Ta5Al3C in P63/mcm by r²SCAN → ħω_ph at 50% of cumulative ρ(77 K) 13 meV
YP5O14 in C2/c, at 600 K by r²SCAN → lattice thermal conductivity κ<sub>L</sub> of an individual 100 nm crystallite along the a axis 1.3 W m-1 K-1, grain-interior phonon thermal conductivity parallel to b at 100 nm grain size 1.3 W m-1 K-1, lattice thermal conductivity along the c axis within a single 100 nm grain 1.1 W m-1 K-1